Computed values

## Rb2LiRhBr6 (P-3m1), +2% uniaxial strain along [11-20]
r2SCAN results
E_strain: 0.845 meV/atom
uniaxial normal stress (compression negative): 0.432 GPa

## Co5Pt (Cmmm, no. 65)
r2SCAN results
bulk modulus: 209 GPa

## Al4InNAs4 (Imm2, no. 44)
MACE-MPA-0 (machine-learned potential) results
atomic volume: 22 A^3/atom

## ordered Zr2Se0.5S0.5 (P-6m2, no. 187)
PBEsol+SOC results
remark: doubtful: the average over energy may be far from the value at the Fermi level itself, and can even change the other way
DOS near E_F (about ±0.2 eV): 0.539 states/eV per atom

## tetragonal SnP
SCAN results
atomic volume: 22 A^3/atom

## YNbGe (P4/nmm, no. 129)
HSE06 results
computed VBM–CBM gap: 0.0 eV

## YBaCuFeO5 (P4mm, no. 99)
PET-OMat-S (machine-learned potential) results
remark: not the ground state
lowest optical phonon frequency at Γ (imaginary shown as negative): 84.55 cm⁻¹

## HfTa2CN2 (I4mm, no. 107)
MACE-MPA-0 (machine-learned potential) results
C44: 110.9 GPa
ν (Hill average): 0.310
longitudinal sound velocity v_l (polycrystalline): 5.992 km/s
v_t (polycrystal): 3.144 km/s
Debye characteristic temperature from elastic data: 466.8 K

## ordered In0.2Ga0.8P (I-4m2, no. 119)
r2SCAN+SOC results
harmonic mean of the directional hole effective masses: 0.264 mₑ

## K2AcLaTe4 (P2/m, no. 10)
SOGGA results
remark: doubtful
average electron effective mass: 0.49 mₑ

## Sn7C (Pm, no. 6), +1.8% shear strain between [001] and [010]
HSE06 results
computed VBM–CBM gap: 0.0 eV

## LiBa4CuC2O10 (I-42m, no. 121), +1.5% uniaxial strain along [100], other dimensions held
HSE06 results
computed VBM–CBM gap: 2.8 eV

## Rh5Sb3 (Cmmm, no. 65)
PET-OMat-S (machine-learned potential) results
bulk modulus: 156 GPa

## Ca3Li2Al (P4/mmm, no. 123)
HSE06 results
DOS near E_F (about ±0.2 eV): 0.569 states/eV per atom

## Hf2Nb2CN3 (P4/mmm, no. 123)
r2SCAN-L results
DOS near E_F (about ±0.2 eV): 0.435 states/eV per atom

## SrAuSb (P-6m2, no. 187)
SevenNet-l3i5 (machine-learned potential) results
remark: without LO-TO splitting
highest Γ-point phonon frequency: 132 cm⁻¹